Computed values

DFT-HSE06 predicts that a Cr substitutional on vanadium in trigonal MoVSe2Te2 (P3m1, No. 156) (sublattice concentration 1/4) has a net μ_spin per cell of 2.999 μ_B and a maximum spin magnetic moment on a single atom of 2.954 μ_B.